Calculated properties

V₂Ni₃(1 0 0) slab (Cmcm), 19.0 Å thick film by PBEsol -> magnetization M 0.37 Bohr magnetons per atom
ZrRu₂Ge₂ (I4/mmm) by HSE06 -> bulk modulus K 189 GPa
AgNi₂GaF₈ (Cmmm), neutral vacancy on the F sublattice (V_F) (4-fold site), 24 atoms/cell by PBEsol -> calculated largest spacing between adjacent energy levels near the Fermi level 0.370 eV, calculated gap between the highest occupied and lowest unoccupied levels 0.370 eV
Ag2Cu7 (I4/mmm), (101) surface, 10.9 Å film by r²SCAN -> mean nearest-neighbor separation 2.504 Å, slab thickness between the outermost nuclei 10.25 Å, minimum atomic pair distance r_min 2.424 Å
Ba₂In₂Bi₂P(0 1 0) slab (C2/m), 10.8 Å thick film by r²SCAN+D3(BJ) -> work function Φ 3.49 eV
C54 TiGe₂(0 0 1) slab (Fddd), 6.5 Å thick film by WC (remark: doubtful: it includes the strain energy of another functional's geometry) -> surface energy γ 1.74 J/m^2
rutile TiO₂ (P4₂/mnm), Lu replacing Ti (Lu_Ti), 1 out of 8 by PBEsol -> a-axis length 4.655 Å, lattice constant c 2.999 Å, average bond length at the dopant site (6 nearest neighbors) 2.152 Å, relative change in volume per atom 4.858 %
YMnPt6 (P4/mmm) by r²SCAN -> a-axis length 4.011 Å, lattice constant c 8.012 Å